Simulation summary

Compound & System & Method & Remark & Solute segregation energy with respect to the most stable solute site in bulk Cu (negative for attraction) [eV] \\
\hline
H_i at the fcc Cu asymmetric Σ75 (3 $\bar{4}$ 0)/(2 $\bar{1}$1 10) GB (52.2° misorientation) & 151 sites prescreened with a machine-learned potential, this one at rank 78 from the most stable, 1.04 solute atoms per square nanometre & RPBE & not checked against measurements & 0.04 \\